r2SCAN meta-GGA gives hcp Mg [P63/mmc] an in-plane ρλ product of 10.74 10⁻¹⁶ Ω m² and an out-of-plane (c-axis) ρλ product of 9.734 10⁻¹⁶ Ω m². MACE-MPA-0 (machine-learned potential) gives Ba1 Li1 Sb2 Tl1 [I-4m2] a ΔH_f of -0.6 eV per atom. r2SCAN meta-GGA predicts that ordered TiGa0.2Al0.8 [P4/mmm] has a phonon-limited basal-plane resistivity at 300 K of 14.13 μΩ·cm, a ρ_ph(300 K) along c of 32.85 μΩ·cm, an electron-phonon coupling strength λ of 0.373 and an electronic MFP λ_e (T = 300 K) of 5.941 nm. r2SCAN meta-GGA predicts that ordered Cd0.75Hg0.25Se0.25Te0.75 [R3m] (remark: without LO-TO splitting) has a highest-frequency Γ mode without LO–TO splitting of 166 cm-1. SevenNet-0 (machine-learned potential) gives Cr3 N2 [R-3m] a G_Hill of 24.78 GPa, an isotropic Young's modulus in the Voigt–Reuss–Hill (VRH) scheme of 73.01 GPa, a stiffness matrix element C11 of 511.8 GPa, a stiffness matrix element C12 of 440.0 GPa, a stiffness matrix element C13 of 370.8 GPa and a stiffness matrix element C33 of 708.4 GPa. DFT (PBEsol) predicts that anti-NiAs-type NbN (under biaxial strain of +0.5% in the (11-20) plane) has a lowest Γ-point phonon frequency excluding acoustic modes (imaginary reported as negative) of 173.9 cm-1. DFT (PBEsol) gives ordered MgIn1.5Ga0.5O4 [R-3m] a mean long-wavelength refractive index of 2.002. HSE06 hybrid DFT predicts that Ba1 F1 Sc1 Si1 [P4/nmm] (under biaxial strain of -1.5% in the (100) plane) has a theoretical minimum direct band gap of 1.422 eV, an energy relative to the unstrained structure of 3.238 meV atom⁻¹ and an avg. in-plane stress (+ = tension) of -1.398 GPa. DFT (PBEsol) gives Cd2 F6 Mg1 [P-31m] (with the lattice vectors of MgZn2F6) a theoretical energy band gap of 3.9 eV. r2SCAN meta-GGA predicts that CuIn3Sb2Te2 [P-4m2] (-1% uniaxial strain along [100]) has a lowest Γ-point phonon frequency excluding acoustic modes (imaginary reported as negative) of 35.96 cm-1. r2SCAN meta-GGA predicts that La1 S2 [Immm] has a mass density of 4.211 g cm⁻³, an average nearest-neighbor distance of 2.584 Å, an a-axis lattice constant of 4.240 Å, a unit-cell edge length b of 5.588 Å, a c lattice constant of 13.52 Å and a mean nearest-neighbour distance of S of 2.465 Å. Measurements on La1 S2 (tetragonal) find a density of 4.9 g/cm³. optB86b-vdW+SOC gives Fe3PdP [Pm-3m] a magnetic moment of 1.5 μ_B/atom. MACE-MPA-0 (machine-learned potential) predicts that H1 I2 Tl1 [I4/mcm] has an ω_max(Γ) of the simulation cell of 754.4 cm-1. rSCAN gives As1 In1 O3 [R3m] (remark: doubtful: it includes the strain energy of another functional's geometry) a ΔH_f of -1.5 eV per atom. HSE06 hybrid DFT gives Ag1 Al2 Ba1 Si1 [Imm2] an electronic DOS in a window of about ±0.2 eV centered on the Fermi energy of 0.211 states/eV per atom. SCAN0 predicts that ordered Ga0.5Al0.5As0.5Sb0.5 [Pmc21] (under biaxial strain of -0.5% in the (100) plane) has an average volume per atom of 25 Å3/atom. HISS gives ordered YHf0.75Zr0.25Sb [C2/m] a theoretical energy band gap of 0.0 eV. MACE-MPA-0 (machine-learned potential) predicts that MgCu2SiSeTe3 [Cm] has a ΔH_f of -0.4 eV per atom. DFT (PBEsol) predicts that Ga1 K1 S4 Sn1 [I-4] (under biaxial strain of +0.75% in the (001) plane) has an average volume per atom of 28 Å3/atom. r2SCAN meta-GGA gives Pb4CdTe5 [R-3m] a lowest Γ-point phonon frequency excluding acoustic modes (imaginary reported as negative) of 22.70 cm-1. r2SCAN meta-GGA predicts that ordered Zn0.5Cd0.5SiP1.5As0.5 [P1] has a harmonic mean of the directional hole effective masses of 0.296 m_0, an ω_max(Γ) of the simulation cell of 480.3 cm-1 and an enthalpy of mixing ΔH_mix from the C2 end members Zn2Si2P3As and Cd2Si2P3As of 13.15 meV atom⁻¹. PET-MAD-S 1.6+D3(BJ) (machine-learned potential) gives Ga2 In1 P3 [P3m1] (under biaxial strain of +0.8% in the (0001) plane) an energy relative to the unstrained structure of 1.412 meV atom⁻¹ and an avg. in-plane stress (+ = tension) of 1.285 GPa. HSE06 hybrid DFT predicts that Al2 Ge1 Mg1 N4 [I-42m] has a theoretical energy band gap of 4.7 eV. HSE06 hybrid DFT gives Ru1 Sc1 Zn1 Zr1 [F-43m] an electronic DOS in a window of about ±0.2 eV centered on the Fermi energy of 0.561 states/eV per atom.